DFT results

| Formula | System | Functional | Remark | Result |
|---|---|---|---|---|
| a shorted capacitor of polar (Pca21) Hf0.5Zr0.5O2 (001) between TaN(110) electrodes | 8 cation planes thick, ordered alloy, rock-salt TaN strained to fit the film, abrupt single-domain model, polarization counted from cubic fluorite, at the interface that the polarization points toward | r2SCAN+rVV10 | not checked against measurements; the film reconstructed here | areal density of Hf(film)–N(electrode) contacts 3.8 per nm²; shortest Hf(film)–N(electrode) distance 2.22 Å; average length of interfacial contacts between Hf atoms of the film and N atoms of the electrode 2.28 Å; areal density of Zr(film)–Ta(electrode) contacts 15.1 per nm²; shortest Zr(film)–Ta(electrode) distance 2.79 Å; average length of interfacial contacts between Zr atoms of the film and Ta atoms of the electrode 3.40 Å |
| short-circuited NbN(111)/Hf0.5Zr0.5O2(001)/NbN(111) capacitor with a polar Pca2_1 film and Nb-terminated electrodes | 8 cation planes thick, ordered alloy, rock-salt NbN strained to fit the film, abrupt single-domain model, polarization counted from cubic fluorite, at the interface that the polarization points toward | r2SCAN+rVV10 | not checked against measurements; an electrode reconstructed; the film reconstructed here | areal density of Hf(film)–N(electrode) contacts 1.3 per nm²; shortest Hf(film)–N(electrode) distance 2.35 Å; average length of interfacial contacts between Hf atoms of the film and N atoms of the electrode 2.35 Å; areal density of Hf(film)–Nb(electrode) contacts 12.6 per nm²; shortest Hf(film)–Nb(electrode) distance 2.90 Å; average length of interfacial contacts between Hf atoms of the film and Nb atoms of the electrode 3.40 Å |